According to HSE06 hybrid DFT, Ruddlesden-Popper Ba2ZrO4 (-1% uniaxial deformation along [100]) has a calculated band gap of 4.62 eV.

At the DFT-LDA level, rhombohedral strontium gold oxide (SrAuO2) in R-3m, rhombohedral shows a density of states within about 0.4 eV of the Fermi energy of 1.071 states/eV per atom.

At the LAK level, tetragonal intermetallic Ir5LiAl4 in P4/mmm, tetragonal (lattice fixed to that of Ir5ZnAl4) shows a density of states within about 0.2 eV of the Fermi energy of 0.242 states/eV per atom.

At the GGA-PBEsol level, B19 WIr ((001) biaxial strain, ε = -0.8%) shows a lowest optical phonon frequency at Γ (imaginary shown as negative) of 108.0 cm^-1.